First-principles data

Task: estimate the PET-OMat-S (machine-learned potential) result for Ga2AlB2P5 (Cm, No. 8).
Answer: ΔE_f -0.3 eV/atom

Task: estimate the rev-vdW-DF2 result for SnHg3S4 (P-43m, No. 215).
Answer: ΔE_f -0.2 eV/atom

Q: What does hybrid DFT (HSE06) give for La2NiTiO6 (R-3) (remark: not the ground state)?
A: The ΔE_f is -3.1 eV/atom.

Task: estimate the BLYP result for Ca5MgSe6 (P-62m, No. 189) (remark: doubtful: it includes the strain energy of another functional's geometry).
Answer: ΔE_f -2.0 eV/atom

Q: What does hybrid DFT (HSE06) give for Rb4Hg2O (C2/m) (remark: doubtful: it includes the strain energy of another functional's geometry)?
A: The ΔE_f is -0.5 eV/atom.

In experiments on Cr23C6 (Fm-3m), the formation enthalpy is -87.2 kcal/mol, or -0.13 eV/atom (298 K).
Task: estimate the optB86b-vdW result for Cr23C6 (Fm-3m) (remark: doubtful: it includes the strain energy of another functional's geometry).
Answer: ΔE_f -0.1 eV/atom

Task: estimate the HSE06+D3(BJ) result for a sheet of YInSe3 (P3m1) (1 layer) (remark: doubtful: it includes the strain energy of another functional's geometry).
Answer: ΔE_f -1.3 eV/atom

Task: estimate the DFT (r2SCAN) result for strontium nitride hydride (Fd-3m, No. 227).
Answer: ΔE_f -0.8 eV/atom

Q: What does hybrid DFT (HSE06) give for Fe15GaGe4 (P4/mmm, No. 123)?
A: The ΔE_f is -0.1 eV/atom.

Task: estimate the DFT-PBEsol result for PbCd3Se2Te2 (Amm2, No. 38).
Answer: ΔE_f -0.4 eV/atom

Q: What does WC give for Nb2WRh3Al6 (Cmmm, No. 65) (remark: doubtful: it includes the strain energy of another functional's geometry)?
A: The ΔE_f is -0.6 eV/atom.

Task: estimate the DFT-PBEsol result for Mn2MoWPt2Ni2 (Fmmm, No. 69) (remark: doubtful).
Answer: ΔE_f -0.2 eV/atom

Q: What does BEEF-vdW give for Mg2NiO4 (Cmmm, No. 65)?
A: The ΔE_f is -2.0 eV/atom.

Q: What does DFT-PBEsol give for Ti3Ta2NbGe4 (Amm2)?
A: The ΔE_f is -0.6 eV/atom.

Task: estimate the vdW-DF-cx result for Sc5ZrP6 (C2/m, No. 12) (remark: doubtful: it includes the strain energy of another functional's geometry).
Answer: ΔE_f -1.6 eV/atom

Task: estimate the OFR2 result for Co6NiCu3 (P3m1, No. 156) (remark: doubtful: it includes the strain energy of another functional's geometry).
Answer: ΔE_f 0.1 eV/atom

Task: estimate the vdW-DF-C09 result for HfNb2Ga2 (P4/mbm) (remark: doubtful: it includes the strain energy of another functional's geometry).
Answer: ΔE_f -0.4 eV/atom

Q: What does rev-vdW-DF2 give for HfTaSi (P4/nmm, No. 129) (remark: doubtful: it includes the strain energy of another functional's geometry)?
A: The ΔE_f is -0.6 eV/atom.

Task: estimate the r2SCAN+D3(BJ) result for a two-dimensional crystal of Hf2Sn3Se10 (C2/m, No. 12) (1-layer).
Answer: ΔE_f -0.8 eV/atom

Task: estimate the hybrid DFT (HSE06) result for NbW3CoNi3Ge4 (Pm, No. 6).
Answer: ΔE_f -0.1 eV/atom

Task: estimate the vdW-DF3-opt2 result for Cs3ClBr2 (P-3m1, No. 164) (remark: doubtful: it includes the strain energy of another functional's geometry).
Answer: ΔE_f -2.1 eV/atom

Q: What does PET-MAD-S 1.6 (machine-learned potential) give for Li2RaGeTe2Se2 (Fmm2, No. 42)?
A: The ΔE_f is -1.1 eV/atom.

Task: estimate the DFT-PBEsol result for Fe2CuCo2Pt4 (C2/m, No. 12).
Answer: ΔE_f -0.1 eV/atom

Task: estimate the hybrid DFT (HSE06) result for Pd3InSn2 (Cmcm) (remark: doubtful: it includes the strain energy of another functional's geometry).
Answer: ΔE_f -0.6 eV/atom